* BaIBr (space group Pnma, #62): r2SCAN, of the electrons alone birefringence 0.005, refractive index 1.965
* LiBeF3 (space group R-3, #148): r2SCAN, of the electrons alone, at long wavelengths birefringence 0.023, refractive index 1.216 [lab value: LiBeF3 (phase not stated): refractive index = 1.35]
* BiGaO3 (space group R3c): HSE06, of the electrons alone, at long wavelengths birefringence 0.050, refractive index 2.260
* La2AsO4(N3) (space group C2/m, #12): r2SCAN, of the electrons alone, at long wavelengths birefringence 0.175, refractive index 1.880